According to ωB97M(2) with measured sublimation enthalpies, the reaction Ru(dmbd)(CO)3(g) + 15/2 O2(g) → Ru(s) + 9 CO2(g) + 5 H2(g) (dmbd: 2,3-dimethylbutadiene) (remark: the same calculation in ωB97M-V missed its lab check) has a reaction enthalpy at 298 K of -30.89 eV.